Formula  System  Theory  Remark  Result
the reaction cyclo[CCH(O)CH2CH2CHCH]* + O* → cyclo[CCH(O)CH2CHCHCH]* + OH* on Ru(10-11)  -  rev-vdW-DF2  not checked against measurements  Δ_rE for separately adsorbed species 0.13 eV
methylated amorphous SiO2 (a model of SiOCH), with 2.8 Si-CH3 and 1.4 OH per nm²  reaction Ru(tmm)(CO)3 → Ru(tmm)(CO)2* + CO (Ru(tmm)(CO)3 = tricarbonyl(trimethylenemethane)ruthenium) at a full inhibitor layer of butyltrihydroxysilane (bound by Si(nBu)(OH)3 → SiC4H11O3* + H*; 2.8 per nm²), 1.45 nm² cell  r²SCAN+rVV10  not checked against measurements; a surface atom is drawn up, over an unknown barrier; one patch of a glass that a learned potential made; the slab may have a lower form  ΔE_r for forming the adsorbed products from the non-interacting reactants 1.33 eV; reaction energy from the separated reactants to the separated products 1.33 eV
SrTiO3(001) (tetragonal phase, SrO termination, no adsorbates)  etch step *Sr + *OH + HBr(g) → *Sr-Br + H2O(g) (HBr turning OH into H2O, with its Br going to Sr; once the site has reacted with 1 HBr), simulation cell with a 1.21 nm² cross-section parallel to the surface  rev-vdW-DF2//r²SCAN+rVV10  not checked against measurements; other bonds change too  energy of the separated products relative to the separated reactants, at the most favourable site found -0.98 eV
H/Si(001)-(2×1), H-covered everywhere but the reaction site  reaction SiCl2(g) → SiCl2* (addition to dangling bonds; the Si atom bridges the two sites) at the two atoms of one dimer (bare Si and bare Si), cell cross-section 2.36 nm² parallel to the surface  RPBE//r²SCAN+rVV10  not checked against measurements  E(product) − E(separated reactants) -1.85 eV
the reaction Mo(NH3)F4* → Mo(NH2)F4* + H* on Mo/N-terminated β-Mo2N(001)  -  r²SCAN+rVV10//rev-vdW-DF2  this method puts whole depositions too far uphill; may include the slab's own magnetism  Δ_rE for separately adsorbed species -0.40 eV
amorphous Al2O3 surface with an OH density of 7.2 nm⁻²  reaction C2H5S* + H* → EtSH at a full inhibitor layer of ethanethiol (bound by EtSH + OH* → C2H5S* + H2O; 4.5 per nm²), cell footprint 1.11 nm²  r²SCAN+rVV10  this method missed its lab check on layers' densities and losses; one patch of a glass that a learned potential made; the slab has a lower form  reaction energy to the adsorbed products 0.75 eV; energy change of reaction, with the gaseous product released from the surface 1.86 eV; reaction energy for desorption of the gaseous product 1.11 eV
CCHCHC* → CHCHC* + C* on Al-terminated γ-TiAl(110)  -  r²SCAN+rVV10//rev-vdW-DF2  not checked against measurements; the slab's lower magnetic state isn't used  Δ_rE for separately adsorbed species 0.39 eV
the reaction Rh(CH2CHCH2)(CO)2* + O* → Rh(CH2CHCH)(CO)2* + OH* on Rh(111)  -  RPBE//rev-vdW-DF2  this method puts whole depositions too far uphill  Δ_rE for separately adsorbed species 0.56 eV
reaction W((CH3)3CN)(N(CH3)2)2* → W(N(CH3)2)2* + (CH3)3CN* on W(110)  -  RPBE//rev-vdW-DF2  this method puts whole depositions too far uphill  Δ_rE for separately adsorbed species -1.25 eV
reaction MoO2(acac)2* → MoO2(acac)* + acac* on Mo(321)  acac: acetylacetonate  RPBE//rev-vdW-DF2  this method puts whole depositions too far uphill  Δ_rE for separately adsorbed species -1.75 eV
the reaction CH3CHO* → CH3CO* + H* on Al/Co-terminated CoAl(110)  -  optB88-vdW//rev-vdW-DF2  not checked against measurements  Δ_rE for separately adsorbed species -0.59 eV
clean copper (111) surface  reaction Ti(NMe2)4 → Ti(NMe2)3* + NMe2* (Ti(NMe2)4 = tetrakis(dimethylamido)titanium), cell footprint 0.88 nm²  RPBE//r²SCAN+rVV10  not checked against measurements  ΔE, separated reactants → adsorbed products, annealed surface 1.81 eV
Cl* + SiH4* → HCl* + SiH3* on Si-terminated NiSi2(111)  -  RPBE//rev-vdW-DF2  not checked against measurements  Δ_rE for separately adsorbed species 0.64 eV
AlHBr* → AlH* + Br* on the Al-terminated Al3Ti(110) surface  -  rev-vdW-DF2  this method puts whole depositions too far uphill  Δ_rE for separately adsorbed species 0.23 eV
the reaction cyclo[CH2CH2CH2CH2CH2CH]* → cyclo[CH2CH2CH2CH2CHCH]* + H* on Ni(111)  -  r²SCAN+rVV10//rev-vdW-DF2  not checked against measurements  Δ_rE for separately adsorbed species -0.44 eV
CHCHCHCHC(a) → CHCHCHC(a) + CH(a), NiAl(110), Al/Ni termination  -  optB88-vdW//rev-vdW-DF2  not checked against measurements  Δ_rE for separately adsorbed species 0.44 eV
H-terminated 4H-SiC(0001) (one H per surface Si atom)  reaction Si-H* + MoO2Cl2 → Si-(MoO2Cl2·H)*, cell footprint 0.98 nm²  rev-vdW-DF2//r²SCAN+rVV10  not checked against measurements; on the hexagonally stacked one of this polytype's two terraces  ΔE_r for forming the adsorbed products from the non-interacting reactants -0.61 eV
amorphous Si3N4 with surface densities of 4.3 NH2 and 4.3 NH per nm²  reaction [C5H7O2]* + Hf(NO3)4 → NO3* + [C5H7O2]Hf(NO3)3 at a full inhibitor layer of acetylacetone (enol) (bound by Hacac + NH2* → C5H7O2* + NH3; 3.4 per nm²), less one molecule per cell,, cell footprint 1.16 nm²  ωB97M-V//r²SCAN+rVV10  not checked against measurements; its edge-sharing tetrahedra may be unusually reactive; one patch of a glass that a learned potential made; the slab has a lower form  ΔE_r for forming the adsorbed products from the non-interacting reactants -1.50 eV
Ir(111) with 3.9 Cl per nm² on its terrace  etch step *IrCl3 + *Cl → IrCl4(g) (the Ir is an adatom, and takes Cl from the terrace), 1.02 nm² cell  RPBE//r²SCAN+rVV10  not checked against measurements  surface reaction energy before product desorption 0.44 eV; E_rxn to the adsorbed product (lowest-energy configuration found) 0.18 eV
amorphous organosilicate dielectric (SiCOH) with a CH2 bridge fraction of 0.25 (model composition Si32C16O48H32)  reaction Si-O + H2 → Si-H + H-O of one molecule with one Si-O bond, mean of representative bonds, n = 3  r²SCAN on r²SCAN+rVV10 geometries  the same calculation in r2SCAN+rVV10 missed its lab check on reaction energies; the glass is a bond-switching model  ΔE_rxn (vs. free molecule + empty glass, negative = favourable) 1.88 eV
reaction Ni(CH2CHCH2)(Cp)* + H* → Ni(CH2CHCH2)* + CpH* on Ni/Si-terminated NiSi(010) (axes b < a < c)  -  optB88-vdW//rev-vdW-DF2  this method puts whole depositions too far uphill  Δ_rE for separately adsorbed species -2.15 eV
dissociation of adsorbed SiICH3 into adsorbed CH3 and SiI on the Si-terminated TaSi2(10-12) surface  -  r²SCAN+rVV10//rev-vdW-DF2  not checked against measurements  Δ_rE for separately adsorbed species -0.56 eV
a-SiC:H with 42 at.% H (modeled as Si40C44H60)  reaction Si-CH3 + H2O → Si-OH + CH4 of one molecule with one Si-CH3 bond, lowest of all such bonds tested  PBE0-D3(BJ) on r²SCAN+rVV10 geometries  the same calculation in r2SCAN+rVV10 missed its lab check on reaction energies; the glass is a bond-switching model  E(reacted glass) + E(gas-phase by-product) − E(pristine glass) − E(gas-phase reactant) -1.19 eV
Cu2O(100) with 5.6 bridging OH/nm² (model of native copper oxide)  reaction O-H* + WF6 → O-WF5* + HF, cell footprint 1.43 nm²  HSE06-D3(BJ)//r²SCAN+rVV10  not checked against measurements  ΔE_r for forming the adsorbed products from the non-interacting reactants -1.47 eV; reaction energy from the separated reactants to the separated products -0.92 eV; reaction energy for desorption of the gaseous product 0.55 eV